HfO2: polar orthorhombic HfO2 with 2 H added, in charge state +2, structure 54b5c4
functional: PBEsol
energy referenced to the starting point: -0.41 eV

Si: the Si(001) surface with 1 Ge and 3 H added, structure 90e324
functional: PBEsol
energy referenced to the starting point: -0.16 eV

SiC: 4H-SiC with 1 N added, and 1 C and 1 Si removed, in charge state −1, structure 9d6f24
functional: r2SCAN
energy referenced to the starting point: -0.65 eV

Al2O3: α-Al2O3 with 1 Ga and 1 O added, and 1 Al removed, structure 574e94
functional: r2SCAN
energy referenced to the starting point: -0.32 eV

InP: InP with 1 Si and 2 H added, and 2 In removed, structure 6c9e5c
functional: PBEsol
energy referenced to the starting point: -1.26 eV

In2O3: In2O3 with 1 N and 2 Sn added, and 2 In removed, in charge state +1, structure ca15b9
functional: r2SCAN
energy referenced to the starting point: -0.27 eV

SiO2: α-quartz with 1 N and 2 H added, and 1 O removed, structure 5e69fa
functional: PBEsol
energy referenced to the starting point: -0.45 eV

BN: monolayer hexagonal BN with 1 C, 1 O and 1 H added, and 1 B and 2 N removed, structure aa0769
functional: r2SCAN
energy referenced to the starting point: -2.96 eV